Simulation summary

bare Mo(110) versus amorphous Ta2O5 with 4.7 OH per nm², initial uptake of MoCl5 after the inhibitor 3-hexyne (100 Pa; a full layer wherever it stays), precursor at 10 Pa | transition-state theory on r2SCAN+rVV10 (no better than guessing on published processes) (remark: this method missed its lab check on sticking probabilities; first steps on ideal surfaces, not a film's selectivity; one patch of a glass that a learned potential made; the slab has a lower form; this approach missed its lab check on selectivity; uptake on Mo(110) is rough; uptake on Ta2O5 may be too high) | log10 of the uptake rate on Mo(110) over that on Ta2O5 (250 °C) 0.0